{"compound": "wurtzite GaN", "space_group": "P6₃mc", "system": "nickel replacing gallium, defect charge -1, spin magnetic moment 2 μB", "method": "HSE06 hybrid DFT", "remark": "from a small supercell, whose images affect the defect strongly", "Ni–N interatomic distance (2 closest N neighbours) [Å]": 2.00, "Ni–N bond-stretching force constant (2 nearest N neighbours) [eV/Å²]": 6.4, "interatomic distance r(Ni–N) to the 3rd closest N atom [Å]": 2.02, "spring constant for stretching between nickel and the 3rd closest nitrogen atom [eV/Å²]": 4.4, "distance between Ni and its 4th closest N neighbour [Å]": 2.02, "bond-stretching force constant k between Ni and its 4th closest N atom [eV/Å²]": 5.8}